{"formula": "monoclinic silver technetium bromide (AgTcBr₅)", "sg": "C2/c", "xc": "r2SCAN+rVV10 shifted to the HSE06 gap", "calculated offset of the absorption onset above the band gap [eV]": 0.06, "direct optical absorption onset E_onset at 10 μm⁻¹ [eV]": 2.02, "direct optical absorption coefficient α at λ = 589 nm [per μm]": 17, "maximum theoretical PV efficiency for a 0.5-micrometer-thick absorber (direct absorption only) [%]": 29.4}
{"formula": "Ta2Mn3Al", "sg": "P63/mmc", "xc": "r2SCAN", "d ln M/d ln V": 2.41, "modulus of hydrostatic compression [GPa]": 138}
{"formula": "cubic intermetallic ScZrRhZn", "sg": "F4̄3m", "xc": "r2SCAN", "per-atom electron population of the occupied Zn(3d) states": 9.9, "E_F-referenced center of mass of the occupied Zn 3d partial DOS [eV]": -7.50}
{"formula": "Pd4PtAg", "sg": "Fddd", "xc": "r2SCAN", "magnetisation μ_0M [T]": 0.19, "spin polarization P at the Fermi energy [%]": -52}
{"formula": "C8H24Ge2InP", "sg": "P-1", "xc": "r2SCAN+rVV10", "average volume per atom [Å³ per atom]": 10}
{"formula": "BaNi2InSn", "sg": "P4/nmm", "xc": "r2SCAN", "ρλ product along the least favorable axis [×10⁻¹⁶ Ω m²]": 25.7}
{"formula": "rhombohedral copper gallium fluoride (CuGaF₆)", "sg": "R3̄", "xc": "r2SCAN", "energy above the convex hull [meV atom⁻¹]": 21, "E_coh [eV atom⁻¹]": 3.76, "volumetric mass density [g/cm^3]": 4.62}
{"formula": "Sr2CoReO6", "sg": "P21/c", "xc": "r2SCAN+U", "magnetisation μ_0M [T]": 0.19}
{"formula": "tetragonal intermetallic HfTi₂V", "sg": "P4/mmm", "xc": "r2SCAN", "remark": "metallic, and in good metals electrons carry most of the heat", "Pugh's ratio B/G": 2.13, "v_l [km s⁻¹]": 4.94, "speed of sound (transverse waves) [km s⁻¹]": 2.65, "average sound velocity [km s⁻¹]": 2.96, "Debye temperature T_D [K]": 336, "theoretical minimum κ_L [W/m·K]": 0.83}
{"formula": "tetragonal cesium chromium hydride (Cs₂CrH₅)", "sg": "P4/mmm", "xc": "r2SCAN", "per-atom electron population of the occupied Cs(5p) states": 6.0, "mean energy of the filled cesium 5p states measured from the valence band edge [eV]": -7.59, "per-atom electron population of the occupied Cr(3d) states": 4.7, "mean energy of the filled chromium 3d states measured from the valence band edge [eV]": -0.63, "per-atom electron population of the occupied H(1s) states": 1.4, "mean energy of the filled hydrogen 1s states measured from the valence band edge [eV]": -1.35}
{"formula": "orthorhombic rubidium potassium gold sulfide (RbKAu₂S₂)", "sg": "Amm2", "xc": "r2SCAN+rVV10", "Au–S nearest-neighbor distance [Å]": 2.32, "K–S nearest-neighbor distance [Å]": 3.26, "Rb–S nearest-neighbor distance [Å]": 3.28}
{"formula": "CaCoTeO5", "sg": "C2/c", "xc": "r2SCAN+U", "maximum sphere-projected spin moment [Bohr magnetons]": 2.47}
{"formula": "monoclinic cesium molybdenum bromide (Cs₃MoBr₇)", "sg": "Cm", "xc": "r2SCAN+U+rVV10 shifted to the HSE06 gap", "refractive index extrapolated to infinite wavelength": 1.98, "high-frequency dielectric constant ε_∞": 3.93, "refractive index at 589 nm": 1.74, "birefringence in the long-wavelength limit": 0.175, "Δn(589 nm)": 0.106, "direct optical absorption onset E_onset at 1 μm⁻¹ [eV]": 1.39}
{"formula": "Co2SbTe3", "sg": "Pm", "xc": "r2SCAN", "Drude plasma frequency [eV]": 2.83, "root mean square (RMS) electron velocity on the Fermi surface [×10⁵ m/s]": 4.60, "ρ·λ [×10⁻¹⁶ Ω m²]": 30.4, "lowest free-carrier plasma energy [eV]": 2.60, "maximum plasma frequency [eV]": 3.05, "figure of merit ρλ along the optimal transport axis [×10⁻¹⁶ Ω m²]": 26.4}
{"formula": "tetragonal intermetallic FeIr₃Ga₂", "sg": "P4/mmm", "xc": "r2SCAN", "B_0 [GPa]": 252}
{"formula": "monoclinic magnesium zinc oxide (MgZn₃O₄)", "sg": "Cm", "xc": "r2SCAN", "electron band mass [mₑ]": 0.26}